Simulation summary

r²SCAN predicts that Ti2O3 [Fddd] has a ΔHf of -3.13 eV atom⁻¹. As measured, Ti2O3 (β, R-3c) has a formation enthalpy of -1520.9 kJ/mol (298 K).
r²SCAN predicts that Ti3VFe2C [Fd-3m] has a shear modulus G of 94 GPa and an E-modulus of 234 GPa.